First-principles data

crystal; system; theory; remark; Co 2p3/2 core-level binding energy relative to E_F (calibrated against one experimental peak) [eV]
clean Co(0001); "surface Co atom (bonded to 9 Co, and to O and C of the adsorbate; 0.1 Å above the adsorbate-free surface's top heavy atom) beside the adsorbed product of the step W(CO)5* → W(CO)4* + CO* (earlier: W(CO)6 dissociates at its bond to CO), coverage 1.19 per nm²"; RPBE ΔSCF on r2SCAN+rVV10 geometries; "its lab check passed, but had no case like this; its calibration, in a metal, may not carry over; the product may have lower forms; about the mean of a spin-split line"; 778.12